Computed values

* trigonal CsMgBiCl6 [P312], 3 GPa: HSE volume 29.6 Å³ per atom
* MgCdHgTe3 [C2221]: PBEsol+D3(BJ) volume 33.2 Å³ per atom
* tetragonal Ag6CdGa [P4/mmm]: PET-MAD-S 1.6 (machine-learned potential) volume 17.5 Å³ per atom
* Mg4Rh2PtAu [R-3m]: GGA-PBEsol volume 15.2 Å³ per atom
* tetragonal Ta2MoPd9 [P4/mmm], +2.4% biaxial strain parallel to (001): EAM (force field) volume 15.6 Å³ per atom
* hexagonal FeCoPt [P6_3/mmc], 6 GPa: r²SCAN volume 12.6 Å³ per atom
* rhombohedral Be2Zn3S5 [R3m]: GGA-PBEsol volume 17.2 Å³ per atom
* trigonal Ba3CaSn2O9 [P-3m1], -1% biaxial strain parallel to (10-10): GGA-PBEsol volume 14.9 Å³ per atom
* monoclinic WCo2 [C2/m]: r²SCAN (remark: doubtful: the run may have ended in a false, metastable or unconverged electronic or spin state) volume 11.9 Å³ per atom
* tetragonal Ru12Al2In [I4/m]: GGA-PBEsol volume 13.9 Å³ per atom
* monoclinic HfZrSn2S8 [C2/m], +2.4% biaxial strain parallel to (001): GGA-PBEsol volume 23.8 Å³ per atom
* tetragonal Ag8Pb [I4/mmm]: PET-MAD-S 1.6 (machine-learned potential) volume 18.6 Å³ per atom
* tetragonal Sn3SeTe2 [I4/mmm]: r²SCAN volume 30.7 Å³ per atom
* Hf3GeO8 [I-42m]: GGA-PBEsol volume 10.7 Å³ per atom
* MnFe4Al3 [P4/mmm], +1% uniaxial strain along [001]: HSE volume 14.4 Å³ per atom
* CTe2 [Cmce], at 1.5 GPa: HSE06+D3(BJ) volume 26.1 Å³ per atom